crystal & space group & system & theory & remark & result \\
\hline
h-BN & P63/mmc & O on N's site next to Si on B's site, at the measured lattice, charge -2 & DFT-r2SCAN & such values missed their lab check & N 1s initial-state CLS (binding-energy scale, perfect-crystal reference) of one atom at a distance of 1.8 Å from the defect centre -1.73 eV; N 1s initial-state CLS (binding-energy scale, perfect-crystal reference) of one atom at a distance of 2.2 Å from the defect centre -1.83 eV; N 1s initial-state CLS (binding-energy scale, perfect-crystal reference) of one atom at a distance of 2.5 Å from the defect centre -1.49 eV; N 1s initial-state CLS (binding-energy scale, perfect-crystal reference) of one atom at a distance of 3.0 Å from the defect centre -1.36 eV; N 1s initial-state CLS (binding-energy scale, perfect-crystal reference) of one atom at a distance of 3.2 Å from the defect centre -2.04 eV; N 1s initial-state CLS (binding-energy scale, perfect-crystal reference) of one atom at a distance of 3.6 Å from the defect centre -2.09 eV \\
wurtzite GaN & P63mc & B on Ga's site next to Zn on Ga's site, charge -1 & DFT-r2SCAN & such values missed their lab check & N 1s initial-state CLS (binding-energy scale, perfect-crystal reference) of one atom at a distance of 1.0 Å from the defect centre -0.67 eV; initial-state chemical shift of the N 1s binding energy with respect to the defect-free host, averaged over 2 atoms located 2.3 Å from the center of the defect -0.18 eV; initial-state chemical shift of the N 1s binding energy with respect to the defect-free host, averaged over 2 atoms located 2.6 Å from the center of the defect -0.90 eV; N 1s initial-state CLS (binding-energy scale, perfect-crystal reference) of one atom at a distance of 3.1 Å from the defect centre -0.15 eV; N 1s initial-state CLS (binding-energy scale, perfect-crystal reference) of one atom at a distance of 3.4 Å from the defect centre -0.79 eV; N 1s initial-state CLS (binding-energy scale, perfect-crystal reference) of one atom at a distance of 3.6 Å from the defect centre -0.47 eV \\
wurtzite AlN & P63mc & C on N's site next to Ca on Al's site, charge 0 & DFT-r2SCAN & such values missed their lab check & N 1s initial-state CLS (binding-energy scale, perfect-crystal reference) of one atom at a distance of 2.8 Å from the defect centre -0.66 eV; mean N 1s BE shift vs. defect-free bulk in the initial-state approximation (2 atoms 2.9 Å from the defect centre, lower-valued of 2 groups at this distance) -0.79 eV; N 1s BE shift vs. defect-free bulk in the initial-state approximation (single atom 2.9 Å from the defect centre, higher-valued of 2 environments at this distance) 0.46 eV; N 1s initial-state CLS (binding-energy scale, perfect-crystal reference) of one atom at a distance of 3.2 Å from the defect centre 0.13 eV; initial-state chemical shift of the N 1s binding energy with respect to the defect-free host, averaged over 2 atoms located 3.5 Å from the center of the defect 0.01 eV; nitrogen 1s initial-state core-level shift (CLS) in binding energy with respect to the pristine crystal, for the one atom with the lower value among 2 inequivalent types 3.6 Å from the center of the defect 0.41 eV \\